Calculated properties

[PET-OMat-S (machine-learned potential)] CuAuBa (P-6m2): single-crystal elastic constant C44 = 20.83 GPa, Poisson's ratio (Voigt–Reuss–Hill average) = 0.316, isotropic aggregate V_P = 2.922 km s⁻¹, transverse acoustic velocity v_T in polycrystalline form = 1.516 km s⁻¹, Debye characteristic temperature from elastic data = 167.9 K
[SG4] KGeBi (R3m): single-crystal elastic constant C44 = 13.05 GPa, Poisson's ratio (Voigt–Reuss–Hill average) = 0.247, isotropic aggregate V_P = 2.919 km s⁻¹, transverse acoustic velocity v_T in polycrystalline form = 1.692 km s⁻¹, Debye characteristic temperature from elastic data = 173.6 K
[MACE-MPA-0 (machine-learned potential)] Pd3IrSc4 (P4/mmm): single-crystal elastic constant C44 = 49.74 GPa, Poisson's ratio (Voigt–Reuss–Hill average) = 0.345, isotropic aggregate V_P = 4.545 km s⁻¹, transverse acoustic velocity v_T in polycrystalline form = 2.213 km s⁻¹, Debye characteristic temperature from elastic data = 283.5 K
[MACE-MPA-0 (machine-learned potential)] Sc2O2S (scandium oxysulfide) (P-3m1): single-crystal elastic constant C44 = 83.08 GPa, Poisson's ratio (Voigt–Reuss–Hill average) = 0.259, isotropic aggregate V_P = 7.850 km s⁻¹, transverse acoustic velocity v_T in polycrystalline form = 4.475 km s⁻¹, Debye characteristic temperature from elastic data = 617.2 K